Simulation summary

At the r2SCAN on r2SCAN+rVV10 geometries level, the reaction Al-O + NH3 → Al-NH2 + H-O of one molecule with one Al-O bond in amorphous Zr2Al2O7 (at one 1.85 Å bond picked for a low transition state, with the attacked Al bonded to 5 O, and the leaving O to 1 Al and 3 Zr at angles of 91°, 101° and 110° to the bond) (remark: the same calculation in r2SCAN+rVV10 missed its lab check on reaction energies; a learned potential made the glass; other bonds change too; the search is unsure in glasses with a metal; the attacked bond doesn't fully break) shows a reaction energy (from the free gas and the empty glass, negative if favourable) of 1.05 eV.

At the PBEsol level, barium-doped HfO$_{2}$ in the polar Pca2_1 phase, Ba on 3.12% of cation sites with compensating V_O on 1.56% of O sites (lattice-matched to the polar phase's (001) plane under -1% biaxial strain, own minimum-energy orientation, cation disorder from a single Hf$_{31}$BaO$_{63}$ SQS) (remark: not checked against measurements) shows a shortest edge of the pseudocubic cell of 4.970 Å, a middle edge of the pseudocubic cell of 5.102 Å and a longest edge of the pseudocubic cell of 5.196 Å.

At the HSE06 on r2SCAN geometries level, a Zn atom (bonded to 4 O and 1 H; to 4 O without the defect; 1.82 Å from the defect) at interstitial H (charge -1; as H on metal; nearest metals Zn at 1.7 Å, Zn at 1.8 Å, Ga at 3.0 Å, Ga at 3.0 Å and Zn at 3.2 Å) in amorphous InGaZnO$_{4}$ (remark: such values missed their lab check; a learned potential made the glass; usually not the lowest form at this charge) shows a quadrupole coupling C_Q of ⁶⁷Zn of 13.8 MHz.

At the RPBE//PBE0-D3(BJ) level, the gas-phase reaction AlH2(MeCp) → AlH(MeCp) + H (remark: not checked against measurements) shows a reaction enthalpy at 298 K of 304.4 kJ/mol.

At the r2SCAN on r2SCAN+rVV10 geometries level, a surface O atom (bonded to H and Si, and to Mg of the adsorbate; 0.1 Å below the adsorbate-free surface's top heavy atom) beside the adsorbed product of the step Mg-O-H* + Hf(NMe2)4 → Mg-O-Hf(NMe2)3* + HNMe2 (earlier: MgCp2 binds at O-H and loses Cp as CpH, then H2O replaces the grafted group's Cp with OH, releasing CpH) on hydroxylated α-cristobalite SiO$_{2}$(101) (single silanols, 4.9 OH/nm²) (θ = 0.61 nm⁻²) (remark: the product may have lower forms) shows a Bader charge of O (ground state) of -1.51 e and a Bader charge of O (with the core hole, counting its charge) of -1.03 e.

According to optB88-vdW//r2SCAN+rVV10, the reaction Hacac → acac* + H* (by O-H scission; Hacac = acetylacetone (enol)) on clean Mo(110) surface (1.12 nm² of surface per supercell) (remark: not checked against measurements) has a reaction energy (from the separated reactants to the adsorbed products) of -3.25 eV.

At the r2SCAN+rVV10 level, wurtzite GaN, 180° domain wall, (10$\bar{1}$0) wall plane (IDB*, zigzag orientation, biaxial strain ε = -2% in the plane normal to [0001]) (remark: not checked against measurements; small changes of the gap are unreliable) shows a computed band gap (of a single domain, on the supercell's k-mesh) of 2.4 eV, a computed band gap (with the walls, on the supercell's k-mesh) of 2.5 eV, a valence band edge relative to a single domain's of -0.02 eV and a conduction band edge relative to a single domain's of 0.05 eV.

According to PBEsol at r2SCAN's lattice, a C vacancy next to an interstitial H atom in 4H-carborundum (P6$_{3}$mc, no. 186) (4H polytype, charge 0, Cs symmetry, local vibrational mode: the highest of 2, mainly a stretch of Si-H) (remark: rough, as the stretch pulls hard on its neighbours) has a harmonic wavenumber (96-site cell, one k-point) of 1434 cm-1.

According to ωB97X-D3(BJ), the ligand-exchange pathway from ScBr$_{3}$ + BH$_{3}$ to ScHBr$_{2}$ + BH$_{2}$Br in the gas phase has a Sc-Br distance (reacting bond in the first reactant) of 2.41 Å, a Sc-Br Mayer bond order (reacting bond in the first reactant) of 1.12, a Hirshfeld charge on the Sc in the first reactant of 0.59 e, a B-H distance (reacting bond in the second reactant) of 1.20 Å, a B-H Mayer bond order (reacting bond in the second reactant) of 0.98 and a Hirshfeld charge on the B in the second reactant of 0.18 e.

According to PBEsol at r2SCAN's lattice, an interstitial N atom next to an interstitial O atom in Si (elemental silicon) (charge -1, Cs symmetry, local vibrational mode: the 3rd highest of 5, mainly a stretch of Si-N) has a harmonic wavenumber (64-site cell, one k-point) of 772 cm-1.

According to unimolecular rate theory on r2SCAN-D4//PBE0-D3(BJ), gaseous IrCp(CO)2 (10 Pa in 100 Pa of N2) (remark: the same calculation in ωB97M-V missed its lab check on main-group rates; the fastest channel needs a change of spin, so may be far slower; a ground state's spin is unsure) has a log10 of an upper bound on the total one-step unimolecular decomposition rate in s⁻¹ (100 °C) of -23.2, a log10 of an upper bound on the total one-step unimolecular decomposition rate in s⁻¹ (200 °C) of -14.4, a log10 of an upper bound on the total one-step unimolecular decomposition rate in s⁻¹ (300 °C) of -8.6, a log10 of an upper bound on the total one-step unimolecular decomposition rate in s⁻¹ (400 °C) of -4.6 and a temperature at which an upper bound on the total one-step unimolecular decomposition rate reaches 0.01 s⁻¹ of 485 °C.

According to r2SCAN, a Ga atom (bonded to 4 O; 3.18 Å from the defect) at an O vacancy holding two H (charge 0; as two H on metals; the missing O was bonded to 3 In and 1 Zn; nearest metals Zn at 2.1 Å, In at 2.2 Å, In at 2.3 Å, In at 2.5 Å and Zn at 3.1 Å) in amorphous In-Ga-Zn-O (In:Ga:Zn = 4:2:3) (remark: such values missed their lab check; a learned potential made the glass; the sign means little, as η is near 1) has a quadrupole coupling C_Q of ⁷¹Ga of -15.5 MHz and a field-gradient asymmetry η of 0.99.

At the rev-vdW-DF2 with HSE06 band edges level, As at the O position in MgO (magnesia) (each chemical potential set to the energy per atom of the pure element) (remark: not checked against measurements) shows a formation energy with Fermi level in mid gap of 11.48 eV and a most stable charge with Fermi level in mid gap of 0.00 e.

At the r2SCAN-D4//PBE0-D3(BJ) level, the gas-phase reaction Mo(OH)5 → Mo(OH)4 + OH (remark: not checked against measurements) shows a bond dissociation enthalpy at 298 K of 372.9 kJ/mol.

According to ωB97M-V//ωB97X-D3(BJ), the gas-phase dissociation Se(SiH3)⁺ → Se⁺ + SiH3 (remark: not checked against measurements) has a dissociation energy at 0 K of 3.81 eV.

According to HSE06, germanium dangling bond with two Ge neighbors and one O neighbor, near the interface between Ge(001) and Al$_{2}$O$_{3}$ (0.3 Å into the Ge from interface 2, the lower (001) face of Ge against Al2O3, total charge +1, reaction: Ge-H + H on an anion → bare Ge + H2) (remark: one path at one site in one model; the atom ends bonded to another, not bare; not checked against measurements) has an energy of the final state relative to the neutral dangling bond alone, H2 in the gas and a hole at the valence edge of Ge of 0.14 eV.

At the rev-vdW-DF2 level, MoOI$_{4}$* on tetragonal MoSi$_{2}$(110) (Mo/Si termination) (remark: this method missed its lab check) shows an adsorption energy (negative if bound) of -6.52 eV and a formation energy (against Mo(s), HI(g), H2O(g) and H2(g)) of -7.49 eV.

At the r2SCAN level, P21/c ZrO$_{2}$ with 6.25% of the cations replaced by Sc, charge-balanced by O vacancies at 1.56% site concentration (lattice-matched to the polar phase's (001) plane under -2% biaxial strain, own minimum-energy orientation, cation disorder from a single Zr$_{30}$Sc$_{2}$O$_{63}$ SQS) (remark: not checked against measurements) shows a mean static permittivity (at fixed strain) of 18.7, a static permittivity normal to the film (at fixed strain, with its long axis along the film's normal and its twofold axis in the film's plane) of 16.2, a mean optical permittivity of 4.83, a lowest principal static permittivity (at fixed strain) of 16.0, a middle principal static permittivity (at fixed strain) of 19.9 and a highest principal static permittivity (at fixed strain) of 20.4.

At the r2SCAN level, polar orthorhombic (Pca21) ZrO2 with La on 12.5% of the cation sites and compensating vacancies on 3.12% of the O sites, with the dopants filling adjacent cation planes in turn, normal to the polar phase's a axis (stress-free, Zr28La4O62 cell, lowest unconstrained path found for polarization reversal in 32 formula units) (remark: not checked against measurements; a more distorted form of the stress-free polar phase is lower) shows a switching barrier of 66.0 meV per formula unit.

According to r2SCAN on r2SCAN+rVV10 geometries, a surface Ti atom (bonded to 5 N, and to O of the adsorbate; 0.1 Å below the adsorbate-free surface's top heavy atom) beside intact adsorbed H2O on clean TiN(100) slab (θ = 0.86 nm⁻²) has a Bader charge of Ti (ground state) of 1.86 e and a Bader charge of Ti (with the core hole, counting its charge) of 1.49 e.

According to rev-vdW-DF2, adsorbed Ta(CH$_{3}$)$_{2}$Cl$_{2}$ on Si-terminated TaSi$_{2}$(10$\bar{1}$2) (remark: the surface itself rearranges; some starts fell apart, so it may be short-lived) has a Ta-H bond length within the adsorbate of 2.14 Å and a longest Ta-Cl bond length within the adsorbate of 2.76 Å.

According to r2SCAN-D4//ωB97X-D3(BJ), the gas-phase reaction between SiH$_{4}$ and SiH$_{2}$ yielding the insertion product Si$_{2}$H$_{6}$ has a reaction enthalpy at 298 K of -250.8 kJ/mol.

According to RPBE, interstitial H at the Σ3 (112)[1-10] symmetric tilt grain boundary in fluorite CoSi2 (solute coverage 0.96 atoms/nm²) (remark: not checked against measurements) has a segregation energy from the same sort of site in bulk CoSi2 (negative if bound) (most stable site) of -0.43 eV.

According to r2SCAN, an interstitial Fe atom in monoclinic gallia (at the energy minimum of the migration path) (remark: a rival form or path lies close; the supercell may bias an open shell's anisotropy; not checked against measurements) has a lowest principal value of the elastic dipole (positive if it expands the crystal) (charge +3, Fermi level at the valence band top) of 13.9 eV, a middle principal value of the elastic dipole (positive if it expands the crystal) (charge +3, Fermi level at the valence band top) of 18.6 eV and a highest principal value of the elastic dipole (positive if it expands the crystal) (charge +3, Fermi level at the valence band top) of 23.0 eV.

According to vdW-DF2, SiH$_{2}$I$_{2}$ at bare θ-TaN(0001) with Ta termination (coverage 1.12 per nm², reacted: split into SiH2 (on Ta) and 2 × I (on Ta), 2 I-Si bonds opened) (remark: the surface is metastable, as it has a lower form) has a shortest bond from adsorbate Si to surface Ta of 2.57 Å.

At the RPBE level, C at the coincidence interface of Cu(111) with Ta-terminated rock-salt TaN(111) (one solute atom per 0.72 nm², matched at 13:9 surface cells, rotated by 13.9°, TaN strained by -2.3% and -2.3%) (remark: the same calculation in r2SCAN missed its lab check; an idealized interface, with no sites tried inside the TaN; the partner has distorted; the conductor would break within itself first) shows a Rice-Wang change in the work of separation per solute atom (negative if embrittling) (solute on the Cu fracture surface) of 1.80 eV.

At the r2SCAN with HSE06 band edges level, an interstitial Si atom in ordered Hf$_{0.5}$Zr$_{0.5}$O$_{2}$ (P$\bar{1}$, no. 2) (alloy with ordered site occupancies, growth conditions best suited to forming the defect, μ_Si − μ_Si(elemental) = -0.02 eV) (remark: a lower state may be missing; an unsure finite-size correction; not checked against measurements) shows a formation energy with Fermi level at valence band top (charge +4) of -10.38 eV, a formation energy with Fermi level at valence band top (charge +3) of -6.40 eV and a formation energy with Fermi level in mid gap of 0.37 eV.

At the r2SCAN-D4//ωB97X-D3(BJ) level, the gas-phase dissociative ionization e⁻ + Hmmp → CH3OCHC(CH3)2OH⁺ + H + 2 e⁻ (parent molecule: 1-methoxy-2-methyl-2-propanol) shows a thermochemical threshold energy at 0 K of 10.28 eV.

At the PBE0-D3(BJ)//ωB97X-D3(BJ) level, Si(NCO)⁻ formation by electron attachment to gas-phase SiCl(NCO) with loss of a neutral chlorine atom (remark: not checked against measurements) shows a thermochemical threshold energy at 0 K of 3.04 eV.

At the HSE06 + Boltzmann transport with a constant mean free path level, NbNiP2 (Pnma) (r2SCAN structure, axes b < a < c) (remark: the same calculation in r2SCAN missed its lab check) shows an apparent carrier density from the size of the mean Hall coefficient at 295 K of 1.18 ×10²² cm⁻³ and a Hall mobility at 295 K per nm of mean free path of 2.00 cm²/(V s).

At the r2SCAN + transition-state theory with r2SCAN vibrations level, CuAl (C2/m, no. 12) (exact stoichiometry, axes chosen so that β = 125°) (remark: this method missed its lab check on diffusion in compounds; leaves out a mechanism that could be faster; a lower path may exist) shows a Arrhenius activation energy at 300 °C of the net-transport (not tracer) diffusivity of Al (along b) of 1.80 eV, a log10 of the net-transport (not tracer) diffusivity of Al in cm²/s at 100 °C (along b) of -25.3, a log10 of the net-transport (not tracer) diffusivity of Al in cm²/s at 300 °C (along b) of -16.8, a log10 of the net-transport (not tracer) diffusivity of Al in cm²/s at 400 °C (along b) of -14.5, a prefactor of the net-transport (not tracer) diffusivity of Al (along b) of 0.1 cm²/s and an activation volume of the net-transport (not tracer) diffusivity of Al (along b) of 0.23 atomic volumes.

According to RPBE//rev-vdW-DF2, *Al(CH$_{3}$)ClI → *Al(CH$_{3}$)I + *Cl on the Al/Sc-terminated Al$_{3}$Sc(111) facet (remark: this method puts whole depositions too far uphill) has a reaction energy (each species adsorbed separately) of -0.02 eV.